DFT results

* tetragonal MnCoZn2 (space group I4/mmm): LDA element-resolved orbital moment for the most magnetic element 0.030 μB
* tetragonal MgNa2SnSe4 (space group I-4), on the lattice of MgAg2SnSe4: r2SCAN average nearest-neighbour interatomic distance 2.560 Å, mean bond length between the Na site and its 4 nearest neighbours 2.722 Å
* NiPt2Cu3 (space group Pmmm): r2SCAN wavenumber of the lowest-lying optical phonon at the Brillouin zone centre (negative if imaginary) -98.03 cm⁻¹
* α-Ga4GeO8 (space group C2/m), +1.5% uniaxial strain along [010]: PBEsol strain energy 2.021 meV/atom, uniaxial normal stress (compression negative) 4.083 GPa